MnB4 (Pnnm, no. 58), no spin | LDA (remark: doubtful: it includes the strain energy of another functional's geometry) | energy relative to the ferromagnetic start 3.60 meV per Mn atom
ordered Cd0.25Mg0.25Zn0.5Se (P-42m, no. 111), +2.4% biaxial strain in the (110) plane | PBE+D3(BJ) | electron effective mass 0.10 electron masses
ZrPd4AuZn2 (R-3m, no. 166), at 10 GPa | GGA-PBE | change in volume -5.983 %
hexagonal NiSe (P63/mmc) | PET-OMat-S (machine-learned potential) | lowest optical phonon at the zone centre (negative if imaginary) 101.0 cm⁻¹
γ-MoC (P-6m2), at 9 GPa | RPBE (remark: without LO-TO splitting) | highest zone-center phonon 614 cm⁻¹
YHg (Pm-3m, no. 221) | PET-OMat-S (machine-learned potential) | formation energy -0.52 eV per atom
Ba2HfPbO6 (P4/mmm) | HSE06@PBE | computed smallest direct gap 2.525 eV
Li3As (P6/mmm) | GGA-PBEsol (remark: doubtful) | static dielectric constant 8.3
CoNi2Pt (P2/m, no. 10) | SevenNet-l3i5 (machine-learned potential) | bulk modulus 228 GPa
rock-salt ZnS (Fm-3m) | PET-OMAD-S (machine-learned potential) | formation energy -0.56 eV per atom; vs experiment: ZnS (phase not stated): formation enthalpy -206 kJ/mol (298 K)
AlBiO3 (R-3), on the lattice of TiBiO3 | HSE06 | computed band gap 2.90 eV
Mg6SSe4Te (P3m1) | MACE-MPA-0 (machine-learned potential) | bulk modulus 46 GPa